{"formula": "Pb2Sn2TeSe3", "sg": "I4/mmm", "xc": "PBEsol", "ρ [g cm⁻³]": 7.323, "mean NN distance [Å]": 3.020, "cell parameter a [Å]": 6.141, "c [Å]": 12.22, "average distance between Te and its 6 nearest neighbours [Å]": 3.099, "average distance between Se and its 6 nearest neighbours [Å]": 3.055}